Computed values

A Ga atom (bonded to 4 O at 1.80 to 1.84 Å) in amorphous multicomponent oxide with In, Ga and Zn cations in a mole ratio of 1:3:2 (quenched structure 1, no defects) was studied in LAK on r²SCAN geometries (remark: such values missed their lab check; a learned potential made the glass), where its ⁷¹Ga quadrupole coupling constant (C_Q) equals 8.6 MHz.
A Ga atom (bonded to 5 O; 3.94 Å from the defect) at an O vacancy holding two H (charge 0; as two H on metals; the missing O was bonded to 3 Ga; nearest metals Ga at 1.6 Å, Ga at 1.8 Å, Ga at 2.7 Å, Ga at 2.8 Å and Ga at 3.4 Å) in non-crystalline Ga2O3 was studied in HSE06 on r²SCAN geometries (remark: such values missed their lab check; a learned potential made the glass), where its ⁷¹Ga quadrupole coupling constant (C_Q) equals -14.5 MHz.
Within r²SCAN, a Ga atom (bonded to 4 O; 3.25 Å from the defect) at an O vacancy holding one H (charge +1; as H on metal; the missing O was bonded to 2 In and 1 Ga; nearest metals Ga at 1.8 Å, In at 2.3 Å, In at 2.4 Å, Ga at 3.3 Å and Zn at 3.4 Å) in low-density amorphous InGaZnO4 (4.75 g/cm³) (remark: such values missed their lab check; a learned potential made the glass; the sign means little, as η is near 1) is found to have a ⁷¹Ga quadrupole coupling constant (C_Q) of -14.3 MHz and an EFG asymmetry parameter η of 0.95.
Within LAK on r²SCAN geometries, a Ga atom (bonded to 5 O; to 4 O without the defect; 3.85 Å from the defect) at interstitial H (charge +1; as a hydroxyl; nearest metals Ga at 2.3 Å, In at 2.4 Å, Ga at 2.5 Å, Ga at 2.8 Å and In at 3.0 Å) in amorphous multicomponent oxide with In, Ga and Zn cations in a mole ratio of 2:1:1 (remark: such values missed their lab check; a learned potential made the glass) is found to have a ⁷¹Ga quadrupole coupling constant (C_Q) of -28.5 MHz.
A Ga atom (bonded to 4 O; to 5 O without the defect; 2.31 Å from the defect) at an O vacancy holding one H (charge -1; as H on metal; the missing O was bonded to 3 Ga; nearest metals Ga at 1.4 Å, Zn at 2.0 Å, Ga at 2.3 Å, Zn at 3.0 Å and Ga at 3.2 Å) in amorphous In-Ga-Zn oxide (In:Ga:Zn = 1:2:1) was studied in HSE06 on r²SCAN geometries (remark: such values missed their lab check; a learned potential made the glass; metals trap two of the electrons, and in HSE06 such forms are almost never as stable as charge +1), where its ⁷¹Ga quadrupole coupling constant (C_Q) equals -28.9 MHz.
A Ga atom (bonded to 4 O; to 5 O without the defect; 2.79 Å from the defect) at an O vacancy (charge +2; the missing O was bonded to 2 In and 2 Ga; nearest metals Ga at 2.2 Å, In at 2.3 Å, In at 2.5 Å, Ga at 2.8 Å and Zn at 3.3 Å) in amorphous multicomponent oxide with In, Ga and Zn cations in a mole ratio of 4:1:1 was studied in r²SCAN (remark: such values missed their lab check; a learned potential made the glass; includes a lasting rearrangement of the glass), where its ⁷¹Ga quadrupole coupling constant (C_Q) equals 23.1 MHz and its EFG asymmetry parameter η equals 0.81.
A Ga atom (bonded to 5 O at 1.86 to 2.04 Å) in amorphous oxide of In and Ga in the atomic ratio 3:1 (quenched structure 1, no defects) was studied in r²SCAN (remark: such values missed their lab check; a learned potential made the glass), where its ⁷¹Ga quadrupole coupling constant (C_Q) equals 10.2 MHz and its EFG asymmetry parameter η equals 0.50.
Within HSE06 on r²SCAN geometries, a Ga atom (bonded to 4 O; 3.73 Å from the defect) at interstitial H (charge -1; as a hydroxyl; nearest metals Zn at 2.5 Å, Ga at 2.5 Å, In at 2.6 Å, Zn at 2.6 Å and Zn at 2.9 Å) in amorphous multicomponent oxide with In, Ga and Zn cations in a mole ratio of 1:3:6 (remark: such values missed their lab check; a learned potential made the glass; metals trap two of the electrons, and in HSE06 such forms are almost never as stable as charge +1; includes a lasting rearrangement of the glass) is found to have a ⁷¹Ga quadrupole coupling constant (C_Q) of -16.0 MHz.
Within r²SCAN with semicore states, a Ga atom (bonded to 4 O at 1.83 to 1.89 Å) in amorphous In-Ga-Zn oxide (In:Ga:Zn = 10:1:1) (defect-free, quenched sample 3) (remark: such values missed their lab check; a learned potential made the glass; the sign means little, as η is near 1) is found to have a ⁷¹Ga quadrupole coupling constant (C_Q) of -9.2 MHz.
A Ga atom (bonded to 4 O; 2.58 Å from the defect) at interstitial H (charge -1; as H on metal; nearest metals In at 1.8 Å, In at 2.2 Å, Ga at 2.6 Å, In at 2.8 Å and In at 3.4 Å) in amorphous multicomponent oxide with In, Ga and Zn cations in a mole ratio of 3:1:1 was studied in LAK on r²SCAN geometries (remark: such values missed their lab check; a learned potential made the glass; usually not the lowest form at this charge; includes a lasting rearrangement of the glass), where its ⁷¹Ga quadrupole coupling constant (C_Q) equals 15.6 MHz.
A Ga atom (bonded to 4 O; 3.61 Å from the defect) at an O vacancy holding two H (charge 0; as two H on metals; the missing O was bonded to 4 In; nearest metals In at 2.1 Å, In at 2.2 Å, In at 2.6 Å, In at 2.6 Å and In at 3.3 Å) in amorphous In-Ga-Zn oxide (In:Ga:Zn = 4:2:3) was studied in LAK on r²SCAN geometries (remark: such values missed their lab check; a learned potential made the glass), where its ⁷¹Ga quadrupole coupling constant (C_Q) equals -21.7 MHz.
A Ga atom (bonded to 5 O; 3.18 Å from the defect) at an O vacancy holding one H (charge +1; as H on metal; the missing O was bonded to 2 In and 1 Ga; nearest metals In at 2.0 Å, In at 2.4 Å, Ga at 2.4 Å, Ga at 3.2 Å and Zn at 3.5 Å) in amorphous multicomponent oxide with In, Ga and Zn cations in a mole ratio of 3:1:2 was studied in LAK on r²SCAN geometries (remark: such values missed their lab check; a learned potential made the glass), where its ⁷¹Ga quadrupole coupling constant (C_Q) equals -18.8 MHz.
Within LAK on r²SCAN geometries, a Ga atom (bonded to 5 O; 3.19 Å from the defect) at an O vacancy holding two H (charge +2; as one H on metal and a hydroxyl; the missing O was bonded to 2 In and 2 Zn; nearest metals Zn at 1.8 Å, In at 2.1 Å, In at 2.4 Å, Zn at 3.0 Å and Ga at 3.4 Å) in amorphous multicomponent oxide with In, Ga and Zn cations in a mole ratio of 1:1:2 (remark: such values missed their lab check; a learned potential made the glass; the sign means little, as η is near 1) is found to have a ⁷¹Ga quadrupole coupling constant (C_Q) of 17.7 MHz.
Within HSE06 on r²SCAN geometries, a Ga atom (bonded to 4 O; 3.81 Å from the defect) at an O vacancy (charge 0; the missing O was bonded to 1 In, 1 Ga and 2 Zn; nearest metals Ga at 1.6 Å, Zn at 1.7 Å, In at 2.4 Å, Zn at 2.6 Å and Zn at 3.3 Å) in amorphous multicomponent oxide with In, Ga and Zn cations in a mole ratio of 1:1:4 (remark: such values missed their lab check; a learned potential made the glass) is found to have a ⁷¹Ga quadrupole coupling constant (C_Q) of 10.1 MHz.
Within LAK on r²SCAN geometries, a Ga atom (bonded to 4 O; 3.02 Å from the defect) at interstitial H (charge -1; as a hydroxyl; nearest metals Ga at 2.4 Å, Ga at 2.4 Å, In at 2.5 Å, In at 2.6 Å and Ga at 3.0 Å) in amorphous In-Ga oxide (In:Ga = 1:5) (remark: such values missed their lab check; a learned potential made the glass; metals trap two of the electrons, and in HSE06 such forms are almost never as stable as charge +1) is found to have a ⁷¹Ga quadrupole coupling constant (C_Q) of 34.6 MHz.
Within HSE06 on r²SCAN geometries, a Ga atom (bonded to 5 O at 1.88 to 2.04 Å) (the higher in coupling of 2 such) in amorphous oxide of In and Ga in the atomic ratio 1:1 (quenched structure 3, no defects) (remark: such values missed their lab check; a learned potential made the glass) is found to have a ⁷¹Ga quadrupole coupling constant (C_Q) of 15.0 MHz.
A Ga atom (bonded to 4 O at 1.81 to 1.99 Å) in amorphous multicomponent oxide with In, Ga and Zn cations in a mole ratio of 3:2:1 (quenched structure 2, no defects) was studied in HSE06 on r²SCAN geometries (remark: such values missed their lab check; a learned potential made the glass), where its ⁷¹Ga quadrupole coupling constant (C_Q) equals 29.3 MHz.
A Ga atom (bonded to 4 O; to 5 O without the defect; 2.55 Å from the defect) at interstitial H (charge -1; as H on metal; nearest metals Ga at 1.6 Å, Ga at 2.5 Å, Ga at 2.8 Å, Ga at 3.0 Å and Ga at 3.3 Å) in amorphous oxide of Ga and Zn in the atomic ratio 5:1 was studied in LAK on r²SCAN geometries (remark: such values missed their lab check; a learned potential made the glass; usually not the lowest form at this charge), where its ⁷¹Ga quadrupole coupling constant (C_Q) equals -27.8 MHz.
Within LAK on r²SCAN geometries, a Ga atom (bonded to 4 O; 3.76 Å from the defect) at an O vacancy (charge 0; the missing O was bonded to 2 Ga and 1 Zn; nearest metals Ga at 1.4 Å, Zn at 1.8 Å, Ga at 2.1 Å, Ga at 3.3 Å and Zn at 3.3 Å) in amorphous oxide of Ga and Zn in the atomic ratio 1:1 (remark: such values missed their lab check; a learned potential made the glass) is found to have a ⁷¹Ga quadrupole coupling constant (C_Q) of 14.2 MHz.
Within HSE06 on r²SCAN geometries, a Ga atom (bonded to 6 O; 3.60 Å from the defect) at interstitial H (charge +1; as a hydroxyl; nearest metals Ga at 2.4 Å, In at 2.5 Å, Ga at 2.6 Å, In at 2.7 Å and Ga at 2.8 Å) in amorphous oxide of In and Ga in the atomic ratio 1:2 (remark: such values missed their lab check; a learned potential made the glass) is found to have a ⁷¹Ga quadrupole coupling constant (C_Q) of -26.6 MHz.
Within r²SCAN, a Ga atom (bonded to 5 O; 2.92 Å from the defect) at interstitial H (charge +1; as a hydroxyl; nearest metals In at 2.3 Å, Ga at 2.6 Å, In at 2.6 Å, In at 2.7 Å and Ga at 2.9 Å) in amorphous multicomponent oxide with In, Ga and Zn cations in a mole ratio of 2:2:1 (remark: such values missed their lab check; a learned potential made the glass) is found to have a ⁷¹Ga quadrupole coupling constant (C_Q) of 12.9 MHz and an EFG asymmetry parameter η of 0.38.
A Ga atom (bonded to 5 O; to 4 O without the defect; 3.74 Å from the defect) at interstitial H (charge -1; as H on metal; nearest metals Ga at 1.7 Å, Ga at 1.8 Å, Ga at 3.2 Å, Ga at 3.3 Å and Ga at 3.6 Å) in amorphous oxide of Ga and Zn in the atomic ratio 2:1 was studied in r²SCAN (remark: such values missed their lab check; a learned potential made the glass; usually not the lowest form at this charge; includes a lasting rearrangement of the glass), where its ⁷¹Ga quadrupole coupling constant (C_Q) equals 12.3 MHz and its EFG asymmetry parameter η equals 0.17.
A Ga atom (bonded to 4 O; 3.73 Å from the defect) at an O vacancy holding two H (charge 0; as two H on metals; the missing O was bonded to 2 In, 1 Ga and 1 Zn; nearest metals In at 1.8 Å, Ga at 2.1 Å, Zn at 2.4 Å, In at 2.4 Å and In at 3.4 Å) in amorphous multicomponent oxide with In, Ga and Zn cations in a mole ratio of 2:3:1 was studied in LAK on r²SCAN geometries (remark: such values missed their lab check; a learned potential made the glass), where its ⁷¹Ga quadrupole coupling constant (C_Q) equals -12.8 MHz.